Simulation summary

[HSE] HfSiO4 [I4_1/amd], lanthanum dopant on a hafnium site adjacent to a lanthanum dopant on a hafnium site (La_Hf–La_Hf): (+/0) donor level above the valence band = 0.30 eV, (+/0) donor level below the conduction band = 6.94 eV, (0/−) acceptor level above the valence band = 0.48 eV, (0/−) acceptor level below the conduction band = 6.76 eV, (−/2−) double acceptor level above the valence band = 0.82 eV, (−/2−) double acceptor level below the conduction band = 6.42 eV
[DD-RSH-CAM] BiMg2O2(PO4) [Pnma], oxygen vacancy (V_O), on the 8d position, fractional coordinates 0.0, 0.5, 0.83 (remark: further charges may be stable): (2+/0) transition level above the valence band = 3.67 eV, (2+/0) transition level below the conduction band = 2.89 eV
[DD-RSH-CAM] Na4AgF5 [Immm], interstitial Na (remark: further charges may be stable): (+/0) donor level above the valence band = 5.94 eV, (+/0) donor level below the conduction band = 1.75 eV
[HSE] inverse perovskite Sr3GeO [Pnma], boron dopant on a germanium site (B_Ge): (0/−) acceptor level above the valence band = 0.32 eV, (0/−) acceptor level below the conduction band = 0.41 eV
[HSE] AlTaO4 [C2/m], interstitial Al: (3+/2+) triple donor level above the valence band = 3.17 eV, (3+/2+) triple donor level below the conduction band = 2.57 eV, (2+/+) double donor level above the valence band = 3.87 eV, (2+/+) double donor level below the conduction band = 1.87 eV, (+/−) transition level above the valence band = 5.15 eV, (+/−) transition level below the conduction band = 0.59 eV
[r2SCAN with HSE06 band edges] double perovskite Ba2CaTeO6, barium antisite on the calcium site (Ba_Ca) (remark: further charges may be stable): (+/0) donor level above the valence band = 0.72 eV, (+/0) donor level below the conduction band = 4.50 eV
[r2SCAN with HSE06 band edges] Bi4Ge3O12 [I-43d], Ge vacancy: (0/−) acceptor level above the valence band = 1.65 eV, (0/−) acceptor level below the conduction band = 3.31 eV
[HSE] NASICON-type NaSn2(PO4)3 [R-3c], antimony dopant on a tin site (Sb_Sn): (+/−) transition level above the valence band = 3.49 eV, (+/−) transition level below the conduction band = 1.87 eV